DFT results

Crystal & Symmetry & System & Method & Remark & Result \\
\hline
Te1 Zn1 & - & point defect Sr_Zn & DD-RSH-CAM & spin-orbit coupling matters here, and is left out & transition level (2+/0) above E_v 0.35 eV; transition level (2+/0) below E_c 2.46 eV \\
HfF4(100) & - & ligand transfer F* + Ti(NMe2)4 → NMe2* + TiF(NMe2)3, which hands NMe2 to a top Hf atom (originally bonded to 6 F), 1.52 nm² cell & HSE06-D3(BJ)//r2SCAN+rVV10 & not checked against measurements & energy of the deepest well located, relative to the separated reactants -2.49 eV; ΔE_rxn from the most strongly bound state found to the separated products 1.92 eV \\
wurtzite ZnO with Sn on 2.08% of the cation sites and compensating vacancies on 2.08% of the cation sites & - & stress-free, one quasi-random Zn46SnO48 cell & r2SCAN+rVV10 & not checked against measurements & squared thickness-mode coupling factor k_t² 12.0 % \\
α-Al2O3 & R-3c & Y on Al's site next to a vacancy of O, net spin 0 μB at charge +2 and 1 μB at charge +1, in a metastable form at charge +1 & DD-r2SCAN & such values missed their lab check & free-to-bound emission linewidth at 0 K (electron capture in charge state +2) 0.76 eV; full width at half maximum of the emission band at 0 K for hole capture at charge +1 0.78 eV \\
α-cristobalite SiO2(101) with a single-silanol density of 4.9 nm⁻² & - & band of the antisymmetric Ru-C stretch of CH bonded to two C and Ru (one mode per cell) at the reacting site after the step O-H* + Ru(EtCp)(dmpd) → O-Ru(EtCp)* + Hdmpd (dmpd = 2,4-dimethylpentadienyl), 1.6 nm² supercell & rev-vdW-DF2 & such values missed their lab check in r2SCAN+rVV10; the product may have lower forms & harmonic frequency ω 476 cm⁻¹ \\
amorphous In-Ga-Zn-O (In:Ga:Zn = 1:2:1) & - & O atom (bonded to 1 In and 2 Ga at 1.83 to 2.17 Å), pristine structure from quench run 7 & r²SCAN & such values missed their lab check; a learned potential made the glass & ¹⁷O quadrupolar coupling constant C_Q 5.73 MHz; η_Q 0.47 \\
aqueous [Hf(C9H6NO)(OH)(H2O)5]²⁺ & - & dodecahedral, singlet, ligand bound by 1 phenolic O and 1 ring N; ligand, in any protonation state: 8-hydroxyquinolinate & ωB97M-V/SMD//B3LYP-D4 with 12 explicit outer waters & - & total outer-water charge (IAO) 0.53 e \\
4H-SiC & - & (C_Si–C_Si) defect complex, 4H, q = +1, S = 1/2, Si(k)–Si(k) sites, approx. C1 symmetry & DD-PBE0 on HSE06 geometries & - & net unpaired spin on all carbon atoms combined 0.93 electrons; net unpaired spin on all silicon atoms combined 0.07 electrons \\
near-interface B_Si in the SiO2/Si(001) system & - & distance from interface 1 into the Si: 0.6 Å & TASK & one site in one model; one charge is only metastable; the same calculation in HSE06 missed its lab check & thermodynamic charge-state transition energy (+1/0) from the top of the silicon valence band -0.64 eV \\
scission of the Ge–O linkage in Ge(GeH3)2(OH)–OGeH3 (cluster representing the native oxide on Ge) by HCl in water & - & 1 M pre-complexed etchant, +3 explicit H2O, associative route & ωB97M-V/SMD//B3LYP-D4 & this method missed its lab check & gas-phase electronic energy term in the Gibbs free energy barrier ΔG‡ at 25 °C -86.0 kJ mol⁻¹; ΔΔG‡_solv (continuum model, 25 °C) 47.4 kJ mol⁻¹; ΔZPE‡ at 25 °C 2.5 kJ mol⁻¹; thermal enthalpy part of the Gibbs energy barrier at 25 °C 1.3 kJ mol⁻¹; entropy term (-TΔS) of the free energy barrier at 25 °C 52.8 kJ mol⁻¹ \\
bare wurtzite ZnO(10-10) & - & surface O atom (bonded to H and 3 Zn; level with the adsorbate-free surface's top heavy atom) beside reacted HF (split into F (on Zn) and H (on O)), coverage 0.75 per nm² & r2SCAN on r2SCAN+rVV10 geometries & other products may be lower & Q_Bader of O (ground state) -1.29 e; QTAIM charge of O in the presence of the core hole, including the hole's charge -0.85 e \\
Ga1 N1 & - & (As_N–Li_i) defect complex, charge +1, atom: Li with 3 N at 1.98 to 2.00 Å, 6 Ga at 2.35 to 2.45 Å and 1 As at 2.56 Å, part of the defect & r2SCAN ΔSCF & such values missed their lab check, which had only other elements & Li 1s core-level binding energy shift relative to substitutional Li on the Ga site in charge state -2 3.81 eV; initial-state contribution to the Li 1s core-level shift relative to substitutional Li on the Ga site in charge state -2 4.32 eV; core-hole screening contribution to the Li 1s binding-energy shift with respect to substitutional Li_Ga with charge -2 -0.51 eV \\